RPBE//rev-vdW-DF2 predicts that CH3OH* → CH2OH* + H* on Ru(0001) precovered with 0.6 cymene nm⁻² (1.59 nm² cell, cymene: p-cymene) (remark: the clean surface's cell may differ in width) has an energy of the transition state less that on the clean surface, both relative to the gas of 0.11 eV.

r2SCAN+rVV10//rev-vdW-DF2 gives the reaction MoCp2Cl2* + Al* → MoCp2Cl* + AlCl* on Mo(110) precovered with 14.3 Al per nm² (1.75 nm² cell) (remark: the same calculation in rev-vdW-DF2 missed its lab check on clean surfaces' barriers; the barrier may be too high, as the path starts above the reactants' lowest state; a lower path, on which other bonds change too, may exist; it binds differently on the clean surface; the clean surface's cell may differ in width) an energy of the transition state less that on the clean surface, both relative to the gas of 2.83 eV.